First-principles data

C24H24MnN6O4 in P-1; r2SCAN+rVV10; stiffness coefficient c44 13.1 GPa; stiffness coefficient c55 9.7 GPa; stiffness coefficient c66 10.9 GPa; stiffness coefficient c14 0.5 GPa; stiffness coefficient c15 0.1 GPa; stiffness coefficient c16 -10.9 GPa
MgSc2MoO6 in P1; r2SCAN+U; stiffness coefficient c45 1.4 GPa; stiffness coefficient c46 4.0 GPa; stiffness coefficient c56 2.9 GPa
Fe2Sr2Ge2C in C2/m; DFT-r2SCAN; stiffness coefficient c11 126 GPa; stiffness coefficient c12 24.8 GPa; stiffness coefficient c13 11.4 GPa; stiffness coefficient c22 122 GPa; stiffness coefficient c23 45.4 GPa; stiffness coefficient c33 80.9 GPa
KSnC2O4F in P21/c; r2SCAN+rVV10; stiffness coefficient c46 -7.2 GPa